## hydroxylated wurtzite ZnO(0001), with 5.6 bridging OH per nm², MoCl5 adsorbed, 1.08 nm² cell
r²SCAN+rVV10 results
remark: includes a rearrangement of the surface; the polar slab has an unscreened field
shortest distance from the molecule's Mo to the surface's O: 1.72 Å
shortest distance from the molecule's Cl to the surface's Zn: 2.31 Å
shortest distance from the molecule's Cl to the surface's H: 2.28 Å
elongation of the molecule's most stretched Mo-Cl bond on adsorption: 16 %
net Bader charge of the adsorbed molecule: -0.58 e

## W(110), with half a layer of O in threefold hollows (2×1), bis(ethylcyclopentadienyl)ruthenium adsorbed on a full inhibitor layer of butanethiol (bound by BuSH → C4H9S* + ½ H2; 5.3 per nm²), 1.70 nm² cell
transition-state theory on optB88-vdW//r²SCAN+rVV10 results
remark: not checked against measurements; with estimated vibrations
Arrhenius activation energy of molecular desorption (250 °C): 0.70 eV
log10 of the rate constant of molecular desorption in s⁻¹ (150 °C): 9.8
log10 of the rate constant of molecular desorption in s⁻¹ (250 °C): 11.5
log10 of the rate constant of molecular desorption in s⁻¹ (350 °C): 12.5

## clean Cu(111) surface, reaction HfCp(NMe2)3 → Hf(C5H5)(NMe2)2* + NMe2* (HfCp(NMe2)3 = (cyclopentadienyl)tris(dimethylamido)hafnium) at a full inhibitor layer of thiophene (bound by thiophene → C4H3S* + ½ H2; 4.7 per nm²), less one molecule per cell,, 1.48 nm² supercell, gas pressure 10 Pa
transition-state theory on rev-vdW-DF2//r²SCAN+rVV10 results
remark: not checked against measurements; a surface atom is drawn up, over an unknown barrier; an unconfirmed saddle; the inhibitors move aside, over an unknown barrier; with estimated vibrations
log10 of the rate constant of the reaction from the adsorbed state in s⁻¹ (250 °C): -9.7

## a-Al<sub>2</sub>O<sub>3</sub> slab with 7.2 surface OH per nm², MoO2Cl2 adsorbed on a full inhibitor layer of butylsilane (bound by SiH3(nBu) + H* → SiC4H11* + H2; 2.7 per nm²), 1.11 nm² surface unit cell
r²SCAN+rVV10 results
remark: not checked against measurements; one patch of a glass that a learned potential made; the slab has a lower form
molecular adsorption energy (negative if bound): -0.76 eV

## bare TiN(100), reaction RuCpEt(CO)2 → Ru(C5H5)(CO)2* + Et* (RuCpEt(CO)2 = dicarbonyl(cyclopentadienyl)(ethyl)ruthenium) at a full inhibitor layer of butanethiol (bound by BuSH → C4H9S* + ½ H2; 5.6 per nm²), 1.78 nm² cell, gas at 10 Pa
transition-state theory on rev-vdW-DF2//r²SCAN+rVV10 results
remark: not checked against measurements; from a constrained structure, not a true saddle; its electronic state is in doubt; the final products' energy is unknown; the reference layer relaxed to a lower form; with estimated vibrations
log10 of the net rate per site in s⁻¹, ignoring competing reactions (150 °C): -65.4
log10 of the net rate per site in s⁻¹, ignoring competing reactions (250 °C): -53.0
log10 of the net rate per site in s⁻¹, ignoring competing reactions (350 °C): -44.5

## dehydrated surface of amorphous SiO<sub>2</sub> bearing strained, exposed Si centers and 1.4 free OH groups per square nanometer, reaction RuCp2 → Ru(C5H5)* + C5H5* (opening one of the surface's Si-O bonds; RuCp2 = bis(cyclopentadienyl)ruthenium), 1.45 nm² supercell, gas pressure 10 Pa
transition-state theory on ωB97M-V//r²SCAN+rVV10 results
remark: r2SCAN+rVV10 missed its lab check on sticking probabilities; an unconfirmed saddle; one patch of a glass that a learned potential made; the slab has a lower form; with estimated vibrations
Arrhenius activation energy of the reaction from the adsorbed state (250 °C): 1.19 eV
log10 of the rate constant of the reaction from the adsorbed state in s⁻¹ (250 °C): 0.7
log10 of the reverse rate constant in s⁻¹ (250 °C): 9.3
log10 of the forward rate per site in s⁻¹, ignoring the reverse reaction (250 °C): -4.4

## clean Mo(110) surface, reaction Mo(CO)6 → Mo(CO)5* + CO* at a full inhibitor layer of acetic acid (bound by AcOH → C2H3O* + O* + ½ H2; 3.9 per nm²), 1.54 nm² surface unit cell
r²SCAN+rVV10 results
remark: not checked against measurements; other bonds change too
reaction energy (from the separated reactants to the adsorbed products): -1.27 eV

## model ruthenium native oxide, disordered RuO<sub>2</sub> on Ru(0001), OH density 3.8 per nm², reaction [C5H7O2]* + MoCl5 → Cl* + [C5H7O2]MoCl4* at a full inhibitor layer of acetylacetone (enol) (bound by Hacac + OH* → C5H7O2* + H2O; 2.5 per nm²), 1.57 nm² supercell, gas pressure 10 Pa
transition-state theory on rev-vdW-DF2//r²SCAN+rVV10 results
remark: not checked against measurements; from a constrained structure, not a true saddle; its electronic state is in doubt; one patch of a glass that a learned potential made; the product can fall back, so it assumes a further step that takes 1 s; the top may be a constrained point on the way into the layer; with estimated vibrations
log10 of the net rate per site in s⁻¹, ignoring competing reactions (250 °C): -20.4
log10 of the net rate per site in s⁻¹, ignoring competing reactions (400 °C): -18.9
log10 of the net rate per site in s⁻¹, ignoring competing reactions (550 °C): -18.1

## amorphous HfO2 with 6.7 OH per nm², reaction SiH3Cl → SiH3* + Cl*, 1.19 nm² cell
r²SCAN+rVV10 results
remark: not checked against measurements; one patch of a glass that a learned potential made; other bonds change too
reaction energy (from the separated reactants to the adsorbed products): -1.53 eV

## 4H-SiC(0001) with 1 ML of OH (one atop each surface Si), reaction Ru(dmbd)(CO)3 → Ru(dmbd)(CO)2* + CO (Ru(dmbd)(CO)3 = tricarbonyl(2,3-dimethylbutadiene)ruthenium), 0.98 nm² supercell, gas pressure 10 Pa
transition-state theory on ωB97M-V//r²SCAN+rVV10 results
remark: r2SCAN+rVV10 missed its lab check on sticking probabilities; from a constrained structure, not a true saddle; on the hexagonally stacked one of this polytype's two terraces; with estimated vibrations
Arrhenius activation energy of the reaction from the adsorbed state (250 °C): 1.98 eV
log10 of the rate constant of the reaction from the adsorbed state in s⁻¹ (250 °C): -8.0
log10 of the reaction probability per collision (250 °C): -20.8

## clean Ru(0001) surface, reaction Hf(NMe2)4 → C8H23HfN4* + H* (by C-H scission; Hf(NMe2)4 = tetrakis(dimethylamido)hafnium) at a full inhibitor layer of (diethylamino)trimethylsilane (bound by SiMe3(NEt2) → SiC7H18N* + ½ H2; 1.9 per nm²), less one molecule per cell,, 1.57 nm² surface unit cell
optB88-vdW//r²SCAN+rVV10 results
remark: not checked against measurements
reaction energy (from the separated reactants to the adsorbed products): -3.40 eV

## Si(110) slab with one H adsorbed on each Si atom of the top layer, tricarbonyl(2,3-dimethylbutadiene)ruthenium adsorbed, 1.25 nm² supercell, gas pressure 10 Pa
transition-state theory on optB88-vdW//r²SCAN+rVV10 results
remark: not checked against measurements
log10 of the equilibrium fractional coverage by the intact molecule, ignoring reactions (250 °C): -8.6